monoclinic CaIrO₄ [No. 4] was studied in r²SCAN, where its crystallographic density Dx equals 6.71 g/cc, its energy relative to competing phases equals 55 meV/atom, its E_coh equals 5.02 eV atom⁻¹ and its total density of states (TDOS) at EF equals 0.14 per eV per atom.
Within r²SCAN, CaAsP2 [P-1] is found to have a crystallographic density Dx of 3.45 g/cc, an energy relative to competing phases of 9 meV/atom and an E_coh of 3.65 eV atom⁻¹.